Computed values

Task: estimate the rev-vdW-DF2 result for isolated scandium adatom on an unsupported 2H-WS2 monolayer.
Answer: stable charge state at midgap Fermi level 1 e

Task: estimate the rev-vdW-DF2 result for Mo on W's site beside O on Se's site in free-standing monolayer 2H-WSe2.
Answer: stable charge state at midgap Fermi level 0.00 e

Q: What does r²SCAN+rVV10 give for isolated bromine adatom on an unsupported 2H-MoS2 monolayer?
A: The stable charge state at midgap Fermi level is 0.00 e.